Simulation summary

CoCu2(110) surface [P2/m], 8.5 Å thick film; HSE06 hybrid DFT (remark: doubtful: it includes the strain energy of another functional's geometry); surface formation energy: 1.47 J m-2
HfTa4Ir5 [P4/mmm], (110) surface, 4.1 Å film; HSEsol (remark: doubtful: it includes the strain energy of another functional's geometry); surface formation energy: 3.01 J m-2
MgGaAs(100) surface [C2], 11.1 Å thick film; r2SCAN meta-GGA; surface formation energy: 0.55 J m-2
Ir6Zn5Ge [Cmmm], (010) surface, 19.1 Å film; DFT-LDA (remark: doubtful: it includes the strain energy of another functional's geometry); surface formation energy: 2.59 J m-2
In2Te [Cmcm], (100) surface, 4.3 Å film; HSE12s (remark: doubtful: it includes the strain energy of another functional's geometry); surface formation energy: 0.28 J m-2
La3Ni4Ga2 [C2/m], (010) surface, 4.2 Å film; DFT-LDA (remark: doubtful: it includes the strain energy of another functional's geometry); surface formation energy: 1.39 J m-2
Lu2Te3(001) surface [Fddd], 12.6 Å thick film; WC (remark: doubtful: it includes the strain energy of another functional's geometry); surface formation energy: 0.43 J m-2
SrScHfPt2(100) surface [I-4m2], 4.5 Å thick film; rev-vdW-DF2 (remark: doubtful: it includes the strain energy of another functional's geometry); surface formation energy: 1.33 J m-2